Computed values

| crystal | case | theory | remark | result |
|---|---|---|---|---|
| surface step C2H6(ads) → C2H5(ads) + H(ads) on CsCl-structured RuSi(110) with mixed Ru/Si termination | - | optB88-vdW//rev-vdW-DF2 | the same calculation in rev-vdW-DF2 missed its lab check | activation barrier from the adsorbed reactant 1.10 eV; energy of the transition state relative to the gas-phase reactant 0.80 eV |
| rutile TiO2 with 1 Ca for Ti and 2 F for O in 8 formula units | lowest arrangement found, stress-free, space group P1, the ideal rutile cell's axes a ≤ b | r2SCAN+rVV10 | not checked against measurements | lattice constant a 4.645 Å; lattice constant b 4.665 Å; lattice constant c 3.027 Å; volume per formula unit 32.79 Å³; largest deviation of a cell angle from 90° 0.9 degrees |
| formation of SiClN(C(CH3)(NCH(CH3)2))(CH(CH3)2)* and Cl* from SiCl2N(C(CH3)(NCH(CH3)2))(CH(CH3)2)* on the CoSi2(110) surface terminated by Co and Si atoms | - | r2SCAN+rVV10//rev-vdW-DF2 | not checked against measurements | reaction energy (each species adsorbed separately) -0.25 eV |
| a free-standing (111) film of 5 cation layers cut from cubic P-43m HfO2 | with 2 × (O replaced by NH) on each face per 44 Å² cell | LDA on r2SCAN+rVV10 geometries | not checked against measurements; the film left that phase as it relaxed, and what it became depends on the search; the bare film was held to its symmetry | energy change from the bare film (per O replaced by NH, taking up NH3 and giving off H2O, negative if favorable) 0.866 eV |